Simulation summary

* amorphous Si3N4 slab bearing 4.3 NH2 and 4.3 NH per square nanometer of surface, etch step (*N)2(*NH)Si(OH) + H2O(g) + H2O(g) → (*N)(*NH)Si(OH)2 + *NH + H2O(g) (H2O breaking the Si-N back bond (to *N), with a second H2O as the proton's relay), Si center, neighbors before reaction O (1.64 Å), N (1.71 Å), N (1.79 Å) and N (1.86 Å), scission of the 1.86 Å bond, 1.16 nm² cell: r2SCAN+rVV10 (remark: its edge-sharing tetrahedra may be unusually reactive; one patch of a glass that a learned potential made; one site of one small amorphous model; the surface is metastable, as it has a lower form) vacuum-referenced energy of the slab's highest occupied state after reaction and desorption of any volatile product -4.63 eV, slab LUMO energy vs. vacuum after reaction, with any gas-phase product removed -0.79 eV, outward surface dipole change per cell from before to after the step, with any gas-phase product removed 0.06 e Å
* chlorine-terminated Si(111) surface, reaction SiH4(g) + Cl* → SiH3* + HCl(g) (exchange with a surface group; the two bonds swap partners) at a surface Si atom, computational cell spanning 1.15 nm^2: r2SCAN+rVV10 (remark: its k-points omit Γ, so the gap may be too wide) slab HOMO energy vs. vacuum before reaction -6.01 eV, lowest unoccupied orbital energy of the unreacted slab on the vacuum scale -4.82 eV, vacuum-referenced highest occupied level of the reacted slab once any volatile product has desorbed -5.85 eV
* hydroxylated α-Al2O3(0001) surface bearing 15.3 bridging OH per nm², reaction O-AlH2(NMe3)* + H2O → O-AlH(OH)(NMe3)* + H2 (co-reactant's ligand exchange; following O-H* + AlH3(NMe3) → O-AlH2(NMe3)* + H2; the grafted Al is bonded to one O and one OH of the surface), computational cell spanning 1.37 nm^2: r2SCAN+rVV10 slab HOMO energy vs. vacuum before reaction -5.55 eV, lowest unoccupied orbital energy of the unreacted slab on the vacuum scale -0.54 eV, outward dipole change Δμ per cell (TS − initial surface) -0.01 e Å
* hydroxylated (101) face of α-cristobalite (SiO2) bearing 4.9 Q³ silanols per nm², etch step (*O)SnF3 + H2O(g) → *OH + SnF3(OH)(g) (H2O breaking the last Sn-O back bond; once the site has reacted with 2 HF; Sn in place of the reacting Si atom; the site also has a dative bond to *OH), lateral cell size: 1.63 nm²: r2SCAN+rVV10 slab HOMO energy vs. vacuum before the reaction step -8.69 eV, slab conduction band minimum (CBM) including surface states, relative to vacuum, before reaction -3.07 eV